| crystal | space group | system | theory | remark | result |
|---|---|---|---|---|---|
| monoclinic ordered Ta$_{0.25}$Nb$_{0.75}$As$_{0.25}$P$_{0.75}$ | Cm, No. 8 | +2% (001) biaxial strain | PBEsol | doubtful | DOS near E$_F$ (about ±0.2 eV) 0.151 states/eV per atom |
| hexagonal silver indium antimonide AgInSb$_2$ | P$\bar{6}$m2, No. 187 | - | LDA | doubtful | DOS near E$_F$ (about ±0.2 eV) 0.520 states/eV per atom |
| cubic magnesium metal | Im$\bar{3}$m, No. 229 | - | LDA | - | DOS near E$_F$ (about ±0.2 eV) 0.429 states/eV per atom |
| Sc3NSe3 | P-62m | - | PBEsol | - | DOS near E$_F$ (about ±0.2 eV) 0.068 states/eV per atom |
| monoclinic titanium platinum nickel silicide TiPt$_2$NiSi$_4$ | Pm, No. 6 | -1% uniaxial deformation along [010] | LDA | - | DOS near E$_F$ (about ±0.2 eV) 0.581 states/eV per atom |
| Pt2Ge3 | P-3m1 | on the lattice of Ni2Ge3 | r2SCAN | - | DOS near E$_F$ (about ±0.2 eV) 0.410 states/eV per atom |
| cubic intermetallic PtFeNiAl | F$\bar{4}$3m, No. 216 | - | PBE | - | DOS near E$_F$ (about ±0.2 eV) 1.014 states/eV per atom; avg. Fermi velocity v$_F$ 2.752 10⁵ m/s; spin polarisation in the vicinity of the Fermi level -57.49 %; maximum spin magnetic moment on a single atom 3.000 μ_B |
| hexagonal intermetallic NbMoCo$_6$ | P$\bar{6}$m2, No. 187 | -2.25% uniaxial deformation along [0001] | LDA (VWN) | - | DOS near E$_F$ (about ±0.2 eV) 1.021 states/eV per atom; maximum spin magnetic moment on a single atom 0.000 μ_B |
| orthorhombic intermetallic Fe$_4$Ni | Fmmm, No. 69 | +1% (001) biaxial strain | PBEsol | - | DOS near E$_F$ (about ±0.2 eV) 1.087 states/eV per atom; spin polarisation in the vicinity of the Fermi level 8.74 %; maximum spin magnetic moment on a single atom 2.360 μ_B; E(ε) − E(0) 2.332 meV/atom; mean in-plane normal stress in the tension-positive convention 3.467 GPa |
| hexagonal intermetallic YHf$_2$Zr | P$\bar{6}$m2, No. 187 | - | vdW-DF-C09 | - | DOS near E$_F$ (about ±0.2 eV) 0.909 states/eV per atom; avg. Fermi velocity v$_F$ 2.694 10⁵ m/s |
| δ′-NbN | P63/mmc | +2.4% biaxial strain in the (0001) plane, other dimensions held | TPSS | - | DOS near E$_F$ (about ±0.2 eV) 0.214 states/eV per atom; avg. Fermi velocity v$_F$ 4.655 10⁵ m/s |
| orthorhombic intermetallic WNb | Cmmm, No. 65 | using the WMo cell parameters | r2SCAN | - | DOS near E$_F$ (about ±0.2 eV) 0.531 states/eV per atom; avg. Fermi velocity v$_F$ 8.644 10⁵ m/s; polycrystalline shear modulus in the Voigt-Reuss-Hill approximation 103.7 GPa; Young's modulus E in the Hill approximation 281.4 GPa; ν$_H$ 0.356; longitudinal wave velocity of the polycrystalline aggregate 5.633 km/s |
| PtSSe | P-6m2 | - | PBE+D3(BJ) | - | DOS near E$_F$ (about ±0.2 eV) 0.578 states/eV per atom |
| Sn7C | P3m1 | - | r2SCAN | doubtful | DOS near E$_F$ (about ±0.2 eV) 0.280 states/eV per atom |
| hexagonal intermetallic Ag$_2$In | P6$_3$/mmc, No. 194 | - | PBE | - | DOS near E$_F$ (about ±0.2 eV) 0.258 states/eV per atom |
| PtCoNi2B2 | Fmm2 | - | LDA | - | DOS near E$_F$ (about ±0.2 eV) 0.678 states/eV per atom; spin polarisation in the vicinity of the Fermi level -10.00 %; maximum spin magnetic moment on a single atom 0.724 μ_B |
| orthorhombic intermetallic CoCuSn$_2$ | Pmn2$_1$, No. 31 | - | PBEsol | - | DOS near E$_F$ (about ±0.2 eV) 0.506 states/eV per atom |
| Sn2C3 | R3m | - | r²SCAN+rVV10 | - | DOS near E$_F$ (about ±0.2 eV) 0.155 states/eV per atom |
| trigonal intermetallic FeCoPt | P3m1, No. 156 | - | rSCAN | - | DOS near E$_F$ (about ±0.2 eV) 0.923 states/eV per atom; avg. Fermi velocity v$_F$ 3.267 10⁵ m/s; spin polarisation in the vicinity of the Fermi level -65.15 %; maximum spin magnetic moment on a single atom 3.032 μ_B |
| monoclinic cobalt platinum nickel silicide CoPt$_2$NiSi$_4$ | Pm, No. 6 | at p = 6 GPa | PBEsol | - | DOS near E$_F$ (about ±0.2 eV) 0.274 states/eV per atom |
| TaWCN | R3m | - | LAK | - | DOS near E$_F$ (about ±0.2 eV) 0.298 states/eV per atom; avg. Fermi velocity v$_F$ 6.923 10⁵ m/s |
| Sn2CGe | Pmn21 | at 2 GPa | PBEsol | - | DOS near E$_F$ (about ±0.2 eV) 0.090 states/eV per atom |
| monoclinic silver palladium iron oxide AgPd$_2$FeO$_4$ | C2/m, No. 12 | -3% (001) biaxial strain, out-of-plane dimension fixed | PBEsol | - | DOS near E$_F$ (about ±0.2 eV) 0.591 states/eV per atom; spin polarisation in the vicinity of the Fermi level -21.09 %; maximum spin magnetic moment on a single atom 1.515 μ_B; mean in-plane normal stress in the tension-positive convention -14.36 GPa |
| tetragonal Zr$_2$Nb$_3$C$_2$N$_3$ | I4mm, No. 107 | -1.5% (100) biaxial strain | r2SCAN | - | DOS near E$_F$ (about ±0.2 eV) 0.358 states/eV per atom; E(ε) − E(0) 9.128 meV/atom; mean in-plane normal stress in the tension-positive convention -7.890 GPa |
| HfV2O6 | C222 | spins ferromagnetic | rSCAN | - | DOS near E$_F$ (about ±0.2 eV) 0.187 states/eV per atom; spin polarisation in the vicinity of the Fermi level 100 %; maximum spin magnetic moment on a single atom 0.992 μ_B |
| hcp zinc | - | - | PBEsol | - | DOS near E$_F$ (about ±0.2 eV) 0.180 states/eV per atom; avg. Fermi velocity v$_F$ 14.65 10⁵ m/s |
| orthorhombic intermetallic La$_2$ScHf | Pmm2, No. 25 | - | PBEsol | - | DOS near E$_F$ (about ±0.2 eV) 1.791 states/eV per atom; avg. Fermi velocity v$_F$ 2.055 10⁵ m/s |
| hexagonal tungsten rhenium sulfide WReS$_4$ | P$\bar{6}$m2, No. 187 | at p = 6 GPa | MS2 | - | DOS near E$_F$ (about ±0.2 eV) 0.556 states/eV per atom |
| Pt6GeSi2 | P-62m | -3% uniaxial strain along [11-20] | BLYP | - | DOS near E$_F$ (about ±0.2 eV) 0.217 states/eV per atom |
| monoclinic PtNi$_3$Ge$_2$Si$_2$ | Pm, No. 6 | -1.5% (001) biaxial strain | PBEsol | - | DOS near E$_F$ (about ±0.2 eV) 0.357 states/eV per atom |
| monoclinic ordered Sn$_{0.125}$Si$_{0.875}$ | Cm, No. 8 | using the Si$_7$Ge cell parameters | PBEsol | doubtful | DOS near E$_F$ (about ±0.2 eV) 0.044 states/eV per atom |
| orthorhombic ordered Sn$_{0.5}$Ge$_{0.5}$ | Imm2, No. 44 | +2.4% uniaxial deformation along [010] | r2SCAN | - | DOS near E$_F$ (about ±0.2 eV) 0.062 states/eV per atom; E(ε) − E(0) 4.120 meV/atom; uniaxial tensile stress (negative in compression) 1.957 GPa |